First-principles data

Crystal  System  Method  Remark  Intensity-weighted harmonic frequency ΣI_iω_i/ΣI_i [cm⁻¹]
α-cristobalite SiO2(101) with 4.9 single silanols per nm²  band of the umbrella of CH3 bonded to C (6 modes per cell) at the reacting site after the step O-H* + Hf(OiPr)4 → O-Hf(OiPr)3* + iPrOH, 1.6 nm² cell  rev-vdW-DF2  such values missed their lab check in r2SCAN+rVV10; the product may have lower forms  1351